Computed values

At the r2SCAN+SOC level, breithauptite (NiSb) (space group P63/mmc) (r2SCAN structure) shows a Fermi velocity averaged over the Fermi surface of 8.24 ×10⁵ m/s.